Simulation summary

[M06-SX] hexagonal La2Se2HF (space group P-6m2): calculated maximum bandgap in the neighbourhood of the Fermi energy = 2.878 eV, calculated occupied-unoccupied gap = 2.878 eV
[DFT-HSE06] orthorhombic Cu3PS4 (space group Pmn2_1), Pd_Cu center (site 1 of 2), 1 in 12: calculated maximum bandgap in the neighbourhood of the Fermi energy = 0.998 eV, calculated occupied-unoccupied gap = 0.910 eV, total magnetization of the cell = 1 μB, max. atomic spin moment m_s = 0.548 μB